Computed values

We ran DFT-PBE on VCrSe2 (No. 12) (+2% biaxial strain in the (001) plane, other dimensions held) and found that its nearest-neighbor distance averaged over all atoms is 2.603 Å, its minimum first-shell coordination distance d_min of Se is 2.590 Å and its distance from selenium to the furthest atom in its first coordination sphere is 2.719 Å.

We ran DFT-r2SCAN on an isolated sheet of Hf4ZrSe10 (+1.2% biaxial strain in its plane) and found that its strain energy per atom is 3.104 meV per atom and its avg. in-plane σ2D (tension > 0) is 1.032 N/m.